Simulation summary

Crystal & Space group & Theory & Remark & r²SCAN barrier height E$_{b}$ for dissociative chemisorption of gaseous NH$_{3}$ [eV] \\
\hline
tetragonal Ti$_{4}$TaC$_{4}$ (001) surface & I4/m & r2SCAN meta-GGA & on (001), with the saddle 0.16 eV below the gas & 0.00 \\